First-principles data

Task: estimate the PBEsol ΔSCF on r2SCAN+rVV10 geometries result for a surface Ir atom (bonded to O and 9 Ir, and to O of the adsorbate; 1.1 Å below the adsorbate-free surface's top heavy atom; one of 2 alike) beside intact adsorbed O2 on p(2×2)-O/Ir(111) (0.25 ML, fcc hollow) (coverage 0.98 per nm²).
Answer: Ir 4f7/2 core-level binding energy relative to EF (calibrated against one experimental peak) 60.99 eV and EB(Ir 4f7/2) − EB(substrate Ir 4f7/2) 0.18 eV